DFT results

When CePa2Pu3N6 [C2/m, #12] is calculated with DFT (r2SCAN), the Ce spin moment magnitude (with SOC) is 0.34 μB, the Pu spin moment magnitude (with SOC) is 4.22 μB and the total ms (with SOC) is 14.90 μB per formula unit.
We ran r2SCAN shifted to the HSE06 gap on Ba2P6O17 [P21/c, #14] and found that its refractive index along the b axis at 589 nm is 1.48, its refractive index n for 589 nm light polarised at 4° to the c axis is 1.48 and its refractive index at 589 nm for light polarized almost perpendicular to the bc plane is 1.51.